We ran r2SCAN on Pd₅Bi in C2/m and found that its DOS at EF is 0.44 per eV per atom.
We ran r2SCAN on CuAgZnGa in P4mm and found that its DOS at EF is 0.24 per eV per atom.
When Pd₂SnSe₃ in P3̄m1 is calculated with r2SCAN, the DOS at EF is 0.74 per eV per atom.
We ran r2SCAN on La₃Al₄ in Immm and found that its DOS at EF is 0.61 per eV per atom.
When TiCo₂Au in P4/mmm is calculated with r2SCAN, the DOS at EF is 0.36 per eV per atom.
We ran r2SCAN on Mn2Fe4GeSi in R-3m and found that its DOS at EF is 0.53 per eV per atom.
We ran r2SCAN on Mn₂WGa in Fm3̄m and found that its DOS at EF is 0.40 per eV per atom.
When Sc₆InAs₂Se₃ in C2/m is calculated with r2SCAN, the DOS at EF is 0.34 per eV per atom.
When MgNiGa₂ in Cmcm is calculated with r2SCAN, the DOS at EF is 0.33 per eV per atom.
When ScAu in Pm3̄m is calculated with r2SCAN, the DOS at EF is 0.59 per eV per atom.
When TiTaN in P3m1 is calculated with r2SCAN, the DOS at EF is 0.26 per eV per atom.
We ran r2SCAN on CoNi₃Zn in P2₁/m and found that its DOS at EF is 0.91 per eV per atom.
When Ba₂GaAl₄Si₃ in P4̄m2 is calculated with r2SCAN, the DOS at EF is 0.32 per eV per atom.
When Sc5ZrRu4 in P4/mmm is calculated with r2SCAN, the DOS at EF is 0.68 per eV per atom.
We ran r2SCAN on YCo₉Si₂ in I4₁/amd and found that its DOS at EF is 0.70 per eV per atom.
When TlVF2 in R-3m is calculated with r2SCAN+U+rVV10, the DOS at EF is 0.20 per eV per atom.
We ran r2SCAN on MgZn₂Ga₃ in R3̄m and found that its DOS at EF is 0.31 per eV per atom.
We ran r2SCAN+rVV10 on NbTe₅ in Cmcm and found that its DOS at EF is 0.40 per eV per atom.
When BaPd2In2 in I4/mmm is calculated with r2SCAN, the DOS at EF is 0.40 per eV per atom.
We ran r2SCAN on HfFeAl in Amm2 and found that its DOS at EF is 0.56 per eV per atom.
When Mg₂Rh in Pnma is calculated with r2SCAN, the DOS at EF is 0.39 per eV per atom.
We ran r2SCAN+rVV10 on Th₄GeAsS₂ in P2/m and found that its DOS at EF is 0.57 per eV per atom.
When Sc12Co6Sn in Im-3 is calculated with r2SCAN, the DOS at EF is 0.41 per eV per atom.
We ran r2SCAN on LaRh₂Zn₂ in I4/mmm and found that its DOS at EF is 0.35 per eV per atom.
When Pd₈Te in I4/mmm is calculated with r2SCAN, the DOS at EF is 0.99 per eV per atom.
We ran r2SCAN on VWCo6 in P-6m2 and found that its DOS at EF is 0.28 per eV per atom.
When CaPd₄Zn₂ in Fmmm is calculated with r2SCAN, the DOS at EF is 0.27 per eV per atom.
We ran r2SCAN on Au₆Zn₈Ge in R3̄ and found that its DOS at EF is 0.25 per eV per atom.
When La6FeNiIn2 in I4mm is calculated with r2SCAN, the DOS at EF is 0.96 per eV per atom.
When Hf₂CoCuGe₂ in P3m1 is calculated with r2SCAN, the DOS at EF is 0.11 per eV per atom.
When Ca₂Au₂Ga in C2/m is calculated with r2SCAN, the DOS at EF is 0.60 per eV per atom.
When NdCu4Ag in F-43m is calculated with r2SCAN, the DOS at EF is 0.43 per eV per atom.